r²SCAN ΔSCF on r²SCAN+rVV10 geometries gives a surface Al atom (bonded to F and 3 N; 1.7 Å below the adsorbate-free surface's top heavy atom) beside intact adsorbed AlMe2Cl on AlN(0001), with three F for every four top Al atoms (coverage 1.00 per nm²) (remark: its lab check passed, but had no case like this; the slab has an unscreened polarization field; at best metastable, as a reacted form is lower; a bond of the surface opens) an Al 2p3/2 core-level shift from the substrate line (final-state part only) of 0.41 eV.